With GGA-PBEsol, we obtain for ordered RbAl₀.₂₅Ga₀.₇₅O₂ (P-4m2) an energy of formation of -1.98 eV per atom.
With PBE+D3, we obtain for CuAu₃ (Pm-3m) (remark: doubtful: it includes the strain energy of another functional's geometry) an energy of formation of -0.12 eV per atom. Experiment gives CuAu3 (phase not stated) a formation enthalpy of -16.1 kJ/mol (298 K).
With MACE-MPA-0+D3(BJ) (machine-learned potential), we obtain for ordered Ga₀.₂₅Al₀.₇₅As₀.₇₅Sb₀.₂₅ (Cm) an energy of formation of -0.31 eV per atom.
With optB88-vdW, we obtain for SbNbSe₄ (P2/m) (remark: doubtful: it includes the strain energy of another functional's geometry) an energy of formation of -0.51 eV per atom.
Calculations on K₃SbO₄ (P2/c) with MACE-MPA-0+D3(BJ) (machine-learned potential) yield an energy of formation of -1.80 eV per atom.
With DFT-LDA, we obtain for ordered CaTe₀.₂₅Se₀.₇₅ (Pm-3m) an energy of formation of -2.00 eV per atom.
Calculations on NbP2 (C2/m) with MS2 (remark: doubtful: it includes the strain energy of another functional's geometry) yield an energy of formation of -0.72 eV per atom.
With SevenNet-l3i5+D3(BJ) (machine-learned potential), we obtain for tetragonal SrHfO3 (I4/mcm) an energy of formation of -3.49 eV per atom. In the lab, SrHfO3 (monoclinic) shows a formation enthalpy of -1827 kJ/mol, or -3.787 eV/atom.
Calculations on Ni₃CoFe₂ (C2) with PET-OMat-S (machine-learned potential) yield an energy of formation of -0.03 eV per atom.
With MACE-MPA-0+D3(BJ) (machine-learned potential), we obtain for MgTiN2 (Pnma) an energy of formation of -1.46 eV per atom.
Calculations on Co4Ni3Cu5 (Pmm2) with GGA-PBE yield an energy of formation of 0.08 eV per atom.
With GGA-PBEsol, we obtain for ordered Zn₀.₂₅Hg₀.₇₅S₀.₅Te₀.₅ (P3m1) an energy of formation of -0.25 eV per atom.